DFT results

| Formula | Symmetry | Method | Calculated smallest direct band-gap energy E_g,dir [eV] |
|---|---|---|---|
| OsAlP | Aea2 | hybrid DFT (HSE06) | 1.35 |